First-principles data

A Be atom occupying an Al lattice site paired with a Zn atom occupying an Al lattice site (BeAl–ZnAl) in AlN (charge -1, spin 1/2, about Cs symmetry, nucleus: N with 4 Al at 1.88 to 1.90 Å, 2.92 Å from the atom with the most spin, mean of 2 alike) was studied in r2SCAN on HSE06 geometries, where its ¹⁴N nuclear quadrupole coupling constant equals 0.14 MHz and its site spin magnetisation (Voronoi-cell integration) equals 0.032 electrons.